DFT results

formula, system, method, remark, result
polar o-phase (Pca21) Hf0.5Zr0.5O2 (100) film with 6 layers of metal ions and vacuum on both sides, "clean slab, biaxial strain of +1.5%, polar axis along c, alternating Hf/Zr layers", r2SCAN+rVV10, this method missed its lab check; it may have no barrier to the lower form; only metastable, interlayer relaxation between cation layers 1 and 2 relative to the bulk (numbered from the positive polar surface) 1.2 %; interlayer relaxation between cation layers 2 and 3 relative to the bulk (numbered from the positive polar surface) 1.0 %; interlayer relaxation between cation layers 3 and 4 relative to the bulk (numbered from the positive polar surface) 0.7 %; interlayer relaxation between cation layers 4 and 5 relative to the bulk (numbered from the positive polar surface) 1.0 %; interlayer relaxation between cation layers 5 and 6 relative to the bulk (numbered from the positive polar surface) 1.4 %
"freestanding ZrO2 membrane with (100) faces and 6 cation layers, derived from the monoclinic P21/c polymorph", "1 O removed per 28 Å² of each surface, with 2 Cl added in place of each", r2SCAN+rVV10, not checked against measurements, "bulk-referenced out-of-plane strain between cation planes 1 and 2 (labeled from the surface, two-face average) 1.3 %; bulk-referenced out-of-plane strain between cation planes 2 and 3 (labeled from the surface, two-face average) 0.1 %; bulk-referenced out-of-plane strain between cation planes 3 and 4 (labeled from the surface, two-face average) 0.2 %"
a free-standing (001) film of 6 cation layers cut from tetragonal (P42/nmc) HfO2, "indexed on a 3.6 × 3.6 × 5.2 Å cell, with 1 × (O replaced by 2 Cl) on each face per 25 Å² cell", r2SCAN+rVV10, "not checked against measurements; the film left that phase as it relaxed, and what it became depends on the search", percent change in the distance between cation planes 1 and 2 with respect to the bulk (counting from the side with the higher vacuum level) 4.5 %; percent change in the distance between cation planes 2 and 3 with respect to the bulk (counting from the side with the higher vacuum level) 2.7 %; percent change in the distance between cation planes 3 and 4 with respect to the bulk (counting from the side with the higher vacuum level) 1.8 %; percent change in the distance between cation planes 4 and 5 with respect to the bulk (counting from the side with the higher vacuum level) 0.3 %; percent change in the distance between cation planes 5 and 6 with respect to the bulk (counting from the side with the higher vacuum level) -5.4 %
a free-standing (110) film of 4 cation layers cut from rutile (P42/mnm) TiO2, "2×1 cell, with 2 × (O replaced by 2 F) on each face per 38 Å² cell", r2SCAN+rVV10, not checked against measurements, "bulk-referenced out-of-plane strain between cation planes 1 and 2 (labeled from the surface, two-face average) 2.3 %; bulk-referenced out-of-plane strain between cation planes 2 and 3 (labeled from the surface, two-face average) -0.3 %"